Simulation summary

## clean (110) surface of tungsten, inhibitor layer of (dimethylamino)trimethylsilane (bound by SiMe3(NMe2) → SiC5H14N* + ½ H2), in-plane cell area 1.48 nm²
rev-vdW-DF2//r2SCAN+rVV10 results
remark: r2SCAN+rVV10 missed its lab check on layers' densities and losses; its electronic state is in doubt
ΔE per molecule added, θ = 2 → 2.7 nm⁻²: 0.09 eV

## a-HfO2 slab with 6.7 surface OH per nm², inhibitor layer of trichloro(propyl)silane (bound by Si(nPr)Cl3 + H* → SiC3H7Cl2* + HCl), in-plane cell area 1.19 nm²
r2SCAN+rVV10 results
remark: this method missed its lab check on layers' densities and losses; one patch of a glass that a learned potential made
ΔE per molecule added, θ = 0 → 0.8 nm⁻²: -1.02 eV
ΔE per molecule added, θ = 0.8 → 1.7 nm⁻²: -0.82 eV
ΔE per molecule added, θ = 1.7 → 2.5 nm⁻²: -0.50 eV
ΔE per molecule added, θ = 2.5 → 3.3 nm⁻²: -0.06 eV

## a-MoO3 with 4.1 OH/nm² (Mo native oxide model), inhibitor layer of butanethiol (bound by BuSH + OH* → C4H9S* + H2O), in-plane cell area 1.46 nm²
rev-vdW-DF2//r2SCAN+rVV10 results
remark: r2SCAN+rVV10 missed its lab check on layers' densities and losses; one patch of a glass that a learned potential made; this layer may not form
ΔE per molecule added, θ = 0 → 0.7 nm⁻²: -0.07 eV
ΔE per molecule added, θ = 0.7 → 1.4 nm⁻²: -0.27 eV
ΔE per molecule added, θ = 1.4 → 2 nm⁻²: -0.11 eV
ΔE per molecule added, θ = 2 → 2.7 nm⁻²: -0.01 eV
ΔE per molecule added, θ = 2.7 → 3.4 nm⁻²: -0.55 eV

## clean (110) surface of molybdenum, inhibitor layer of octylphosphonic acid (bound by OctPO3H2 → PC8H18O3* + ½ H2), in-plane cell area 1.54 nm²
rev-vdW-DF2//r2SCAN+rVV10 results
remark: r2SCAN+rVV10 missed its lab check on layers' densities and losses
ΔE per molecule added, θ = 0 → 0.7 nm⁻²: -3.20 eV
ΔE per molecule added, θ = 0.7 → 1.3 nm⁻²: -3.15 eV
ΔE per molecule added, θ = 1.3 → 2 nm⁻²: -2.89 eV
ΔE per molecule added, θ = 2 → 2.6 nm⁻²: -2.87 eV
ΔE per molecule added, θ = 2.6 → 3.3 nm⁻²: -3.33 eV
ΔE per molecule added, θ = 3.3 → 3.9 nm⁻²: -3.55 eV

## bare monoclinic ZrO2(-111), ordered monolayer of the phosphonic acid C4H11O3P (R-PO(OH)2 → RPO3H* + H*, R = butyl, H* on a surface anion)
optB88-vdW on rev-vdW-DF2 geometries results
remark: not checked against measurements; a small difference, which magnifies errors; at one density or more, a proton has passed between the heads, so the equation gives their average form; at one density or more, protons moved, so the layer isn't quite the equation's product
differential reaction energy per molecule from 2.25 to 4.51 molecules/nm² (negative = favorable): -2.2 eV

## Al2O3(0001) (α phase, clean surface), ordered monolayer of the carboxylic acid C12H24O3 (R-COOH → RCOO* + H*, R = 11-hydroxyundecyl, H* on a surface anion)
r2SCAN+rVV10 on rev-vdW-DF2 geometries results
remark: not checked against measurements; a small difference, which magnifies errors
differential reaction energy per molecule from 2.56 to 3.41 molecules/nm² (negative = favorable): -4.0 eV
differential reaction energy per molecule from 3.41 to 5.11 molecules/nm² (negative = favorable): -2.9 eV

## bare anatase TiO2(101), ordered monolayer of the sulfonic acid C12H26O3S (R-SO3H → RSO3* + H*, R = dodecyl, H* on a surface anion)
r2SCAN+rVV10 on rev-vdW-DF2 geometries results
remark: not checked against measurements; a small difference, which magnifies errors
differential reaction energy per molecule from 2.58 to 3.45 molecules/nm² (negative = favorable): -2.2 eV
differential reaction energy per molecule from 3.45 to 5.17 molecules/nm² (negative = favorable): -2.1 eV

## OH-terminated α-quartz SiO2(0001) with 9.7 geminal OH groups per nm², ordered monolayer of the silanetriol C10H7F17O3Si (O-H* + R-Si(OH)3 → O-Si(OH)2R* + H2O, R = 1H,1H,2H,2H-perfluorodecyl)
BEEF-vdW on rev-vdW-DF2 geometries results
remark: not checked against measurements; the silanes aren't cross-linked; a small difference, which magnifies errors
differential reaction energy per molecule from 2.44 to 3.25 molecules/nm² (negative = favorable): -0.2 eV

## clean (111) surface of copper, inhibitor layer of tris(dimethylamino)(methyl)silane (bound by SiMe(NMe2)3 → SiC7H20N3* + ½ H2), in-plane cell area 1.48 nm²
rev-vdW-DF2//r2SCAN+rVV10 results
remark: r2SCAN+rVV10 missed its lab check on layers' densities and losses; the full layer is unfavourable at 200 °C and 100 Pa; this layer may not form
ΔE per molecule added, θ = 1.3 → 2 nm⁻²: 0.10 eV
ΔE per molecule added, θ = 2 → 2.7 nm⁻²: 0.63 eV

## clean TiN(100) surface, inhibitor layer of benzotriazole (bound by benzotriazole → C6H4N3* + ½ H2), in-plane cell area 1.78 nm²
rev-vdW-DF2//r2SCAN+rVV10 results
remark: r2SCAN+rVV10 missed its lab check on layers' densities and losses; its electronic state is in doubt
ΔE per molecule added, θ = 3.4 → 3.9 nm⁻²: -1.98 eV
ΔE per molecule added, θ = 3.9 → 4.5 nm⁻²: -1.50 eV
ΔE per molecule added, θ = 4.5 → 5 nm⁻²: -0.52 eV
ΔE per molecule added, θ = 5 → 5.6 nm⁻²: 1.53 eV

## bare C54-TiSi2(001), inhibitor layer of acetylacetone (enol) (bound by Hacac → C5H7O2* + H*), 1.57 nm² cell
optB88-vdW//r2SCAN+rVV10 results
remark: r2SCAN+rVV10 missed its lab check on layers' densities and losses; the slab has a lower form
ΔE per molecule added, θ = 0 → 0.6 nm⁻²: -3.05 eV
ΔE per molecule added, θ = 0.6 → 1.3 nm⁻²: -3.05 eV
ΔE per molecule added, θ = 1.3 → 1.9 nm⁻²: -2.86 eV
ΔE per molecule added, θ = 1.9 → 2.6 nm⁻²: -2.93 eV
ΔE per molecule added, θ = 2.6 → 3.2 nm⁻²: 0.01 eV

## a-Si3N4 surface bearing 4.3 NH2 groups and 4.3 NH groups per nm², inhibitor layer of phenol (bound by phenol → C6H5O* + H*, opening a bond of the surface), in-plane cell area 1.16 nm²
optB88-vdW//r2SCAN+rVV10 results
remark: r2SCAN+rVV10 missed its lab check on layers' densities and losses; one patch of a glass that a learned potential made; sensitive to the site; the slab has a lower form
ΔE per molecule added, θ = 0 → 0.9 nm⁻²: -1.81 eV
ΔE per molecule added, θ = 0.9 → 1.7 nm⁻²: -1.89 eV
ΔE per molecule added, θ = 1.7 → 2.6 nm⁻²: -1.22 eV